First-principles data

| compound | space group | method | result |
|---|---|---|---|
| YIr3B | Pm-3m | DFT (r2SCAN) | lightness (L*) 74; CIE 1976 a* coordinate -3; b* value -6; C* value in CIELAB color space 7 |
| Ni(VO)2(PO4)2·4H2O | I4/m, tetragonal | r2SCAN+U | linear pressure coefficient of Eg 11.4 meV/GPa; theoretical hydrostatic deformation potential of the gap (dE_g/dlnV) -0.90 eV; theoretical rate of change of the minimum vertical gap with the natural logarithm of volume -0.57 eV; d ln M/d ln V 0.13; bulk modulus B 79.3 GPa |
| Pd2MnAl | P4/mmm, tetragonal | DFT (r2SCAN) | energy width ΔE of the hyperbolic window 0.08 eV; average interband ε₂ between 800 and 2500 nm 39 |
| SrPt3Sn2 | P6/mmm, hexagonal | DFT (r2SCAN) | lightness (L*) 77; CIE 1976 a* coordinate 6; b* value 8; C* value in CIELAB color space 10 |